Computed values

CsBBr4 [No. 63] by r²SCAN+rVV10 => electrons per atom (filled shells, Cs 5p) 6.0, band centre from the valence band top (filled shells, Cs 5p) -6.54 eV, electrons per atom (filled shells, B 2p) 2.2, electrons per atom (filled shells, Br 4p) 5.3, band centre from the valence band top (filled shells, Br 4p) -1.36 eV
Li3CrH6 [No. 167] by r²SCAN => mean Bader basin volume (Li) 3.7 Å³, mean Bader basin volume (Cr) 11.4 Å³, mean Bader basin volume (H) 11.2 Å³
C7H17EuO11 [No. 2] by r²SCAN+rVV10 => mean Bader basin volume (Eu) 14.2 Å³, mean Bader basin volume (H) 3.8 Å³, mean Bader basin volume (C) 6.5 Å³, mean Bader basin volume (O) 16.3 Å³
ordered Zr0.5Ti0.5B2 [No. 191] by r²SCAN => states at the Fermi level 0.11 per eV per atom
Cs2NpNb3O12 [R-3m] by r²SCAN shifted to the HSE06 gap with spin–orbit coupling => theoretical onset above band gap 0.31 eV, onset of direct absorption at 10 per μm 3.88 eV, direct absorption at 589 nm 0.00 per μm, efficiency of an ideal solar cell 0.5 μm thick by direct absorption 9.3 %
ordered Hf0.5Ti0.5O2 [No. 65] by r²SCAN => elastic constant (C44) 91.2 GPa, elastic constant (C55) 145 GPa, elastic constant (C66) 47.0 GPa
C10H12N4O4 [P21] by r²SCAN+rVV10 => electron mass (along a) 4.8 m_e, electron mass (along b) 12 m_e
LiPF [No. 164] by r²SCAN+rVV10 => hole mass (in the ab plane) 2.0 m_e, hole mass (along c) 25 m_e
Ag2ICl4 [No. 12] by r²SCAN+rVV10 => nearest neighbours (I–Cl) 2.49 Å, nearest neighbours (Ag–Cl) 2.51 Å
UNiGa [No. 189] by r²SCAN => unscreened plasma energy of free electrons 1.60 eV, least unscreened plasma energy over polarisations 1.33 eV, lowest plasmon 14.97 eV, sunlight absorbed by an opaque piece 42 %, daylight through a 10 nm film 19 %, width of hyperbolic range 0.00 eV
KYMgSe3 [No. 63] by r²SCAN+rVV10 shifted to the HSE06 gap => refractive index at 589 nm (along a) 2.39, refractive index at 589 nm (along b) 2.26, refractive index at 589 nm (along c) 2.35
HoYGeI2 [No. 156] by r²SCAN+rVV10 => nearest neighbours (Ho–Ge) 2.86 Å, nearest neighbours (Y–Ge) 2.88 Å, nearest neighbours (Ho–I) 3.13 Å, nearest neighbours (Y–I) 3.15 Å
LaPaGe2O8 [I-4m2] by HSE => theoretical band gap 4.60 eV
LaCeBeN3 [No. 11] by r²SCAN => electrons per atom (filled shells, Ce 4f) 0.9, band centre from the valence band top (filled shells, Ce 4f) -0.96 eV, electrons per atom (filled shells, N 2p) 4.0, band centre from the valence band top (filled shells, N 2p) -1.78 eV
Ca2Pd4AgGa3 [No. 115] by r²SCAN => elastic constant (C11) 105 GPa, elastic constant (C12) 80.7 GPa, elastic constant (C13) 89.5 GPa, elastic constant (C33) 137 GPa, elastic constant (C44) 25.7 GPa, elastic constant (C66) 37.8 GPa
Co2Ni2Ir [No. 12] by r²SCAN => states at the Fermi level 0.81 per eV per atom
SeS [No. 5] by r²SCAN+rVV10 => electrons per atom (filled shells, Se 4p) 4.0, band centre from the valence band top (filled shells, Se 4p) -3.12 eV, electrons per atom (filled shells, S 3p) 4.2, band centre from the valence band top (filled shells, S 3p) -3.62 eV
PdPt5Bi [No. 123] by r²SCAN => electrons per atom (filled shells, Bi 6p) 3.0, band centre from the Fermi level (filled shells, Bi 6p) -4.24 eV
La2AgSi3 [No. 69] by r²SCAN => elastic constant (C11) 188 GPa, elastic constant (C12) 51.8 GPa, elastic constant (C13) 54.9 GPa, elastic constant (C22) 125 GPa, elastic constant (C23) 49.6 GPa, elastic constant (C33) 190 GPa
Sc2Ag4In [No. 166] by r²SCAN => reflectance (450 nm) 47 %, reflectance (550 nm) 50 %, reflectance (633 nm) 50 %, reflectance (650 nm) 50 %
C4H12N2O8P2Zn2 [P-1] by r²SCAN+rVV10 shifted to the HSE06 gap => refractive index at 589 nm (at 36° from b) 1.63, refractive index at 589 nm (at 52° from c) 1.64, refractive index at 589 nm (at 22° from a) 1.64
Rb3Li2NpCl9 [No. 164] by r²SCAN+U => band centre from the valence band top (filled shells, Cl 3p) -1.63 eV
FrK2PdF5 [P4/mbm] by r²SCAN => formation energy -2.50 eV/atom
MoGaAl4 [No. 182] by r²SCAN => quadrupole coupling size (Ga) 13.5 MHz, highest NQR line (Ga) 6.75 MHz
Ti4VNi3 [P4/mmm] by r²SCAN => volume 13.9 Å³/atom
FeIr3 [No. 123] by r²SCAN => reflectance (450 nm) 69 %, reflectance (550 nm) 70 %, reflectance (633 nm) 72 %, reflectance (650 nm) 72 %
Li2SmErSe4 [No. 10] by r²SCAN => formation energy -1.95 eV/atom
Cd2ScSbO6 [No. 146] by r²SCAN => quadrupole coupling size (Sb) 5.03 MHz, highest NQR line (Sb) 1.51 MHz
Sc3PdZn8 [No. 160] by r²SCAN => electrons per atom (filled shells, Sc 3d) 2.2, band centre from the Fermi level (filled shells, Sc 3d) -1.69 eV, electrons per atom (filled shells, Pd 4d) 9.4, band centre from the Fermi level (filled shells, Pd 4d) -3.18 eV, electrons per atom (filled shells, Zn 3d) 10, band centre from the Fermi level (filled shells, Zn 3d) -7.67 eV
Sr2Cu3AuAs4 [P-4m2] by r²SCAN => permittivity at 633 nm (ε1) 4.9, permittivity at 633 nm (ε2) 7.6
C8H5CuN7O2 [P-1] by r²SCAN+rVV10 => bulk modulus 21 GPa
Mg12Zn6Ga [R-3] by r²SCAN => interband ε2 (3 eV) 4.8, interband ε2 (5 eV) 0.96